Calculations on the recoil ejection of F from the surface of Si(111):H (1 H per top Si) after H → F exchange at 2.6 sites/nm² (PKA: outermost F with 1 F–Si bond to the surface, E_PKA = 6.659 eV, direction: outward normal, cell: 1.15 nm², temperature: 0 K, one trajectory) with r²SCAN molecular dynamics yield a local magnetic moment in the atomic spheres of the F at 6.87 fs of 0.00 μB, a local magnetic moment in the atomic spheres of the F at 15.18 fs of 0.00 μB, a local magnetic moment in the atomic spheres of the F at 24.18 fs of 0.00 μB, a local magnetic moment in the atomic spheres of the F at 36.18 fs of 0.46 μB, a local magnetic moment in the atomic spheres of the F at 51.18 fs of 0.51 μB and a local magnetic moment in the atomic spheres of the F at 67.68 fs of 0.54 μB.